{"formula": "TaMo7", "sg": "P4/mmm", "xc": "r2SCAN+SOC", "density of states within about 0.2 eV of the Fermi energy [states/eV per atom]": 0.482}
{"formula": "Ru2GaAl", "sg": "Fm-3m", "case": "on the lattice of Co2GaAl", "xc": "r²SCAN", "density of states within about 0.2 eV of the Fermi energy [states/eV per atom]": 0.632, "⟨vF⟩ [10⁵ m/s]": 6.191}
{"formula": "TiSe₂", "sg": "P6₃mc", "xc": "r²SCAN", "density of states within about 0.2 eV of the Fermi energy [states/eV per atom]": 0.267}
{"formula": "YPt₃B", "sg": "P4mm", "xc": "r²SCAN", "density of states within about 0.2 eV of the Fermi energy [states/eV per atom]": 0.167, "direction-averaged ωp [eV]": 4.242, "free-carrier plasma energy in the ab plane [eV]": 4.083, "ωp ∥ c [eV]": 4.543, "direction-averaged ρλ [10⁻¹⁶ Ω m²]": 23.25, "ρλ figure of merit for basal-plane transport [10⁻¹⁶ Ω m²]": 25.45}
{"formula": "Ga2AlN2P", "sg": "P3m1", "case": "+2% biaxial strain in the (11-20) plane, other dimensions held", "xc": "HSE", "density of states within about 0.2 eV of the Fermi energy [states/eV per atom]": 0.045}
{"formula": "V₄GaGe", "sg": "P4/mmm", "case": "under biaxial strain of -1% in the (001) plane", "xc": "GGA-PBEsol", "density of states within about 0.2 eV of the Fermi energy [states/eV per atom]": 0.744, "elastic strain energy [meV/atom]": 2.775, "average in-plane stress (σxx + σyy)/2 (tensile > 0) [GPa]": -3.502}
{"formula": "YPt₅", "sg": "F-43m", "case": "cell parameters taken from YAu₅", "xc": "WC", "density of states within about 0.2 eV of the Fermi energy [states/eV per atom]": 1.038}
{"formula": "MgWRh₂", "sg": "P4/mmm", "xc": "GGA-PBEsol", "density of states within about 0.2 eV of the Fermi energy [states/eV per atom]": 0.600, "⟨vF⟩ [10⁵ m/s]": 5.640, "polycrystalline shear modulus in the Voigt-Reuss-Hill approximation [GPa]": 101.3, "Hill Young's modulus EH [GPa]": 255.9, "C11 [GPa]": 373.8, "C12 [GPa]": 86.04}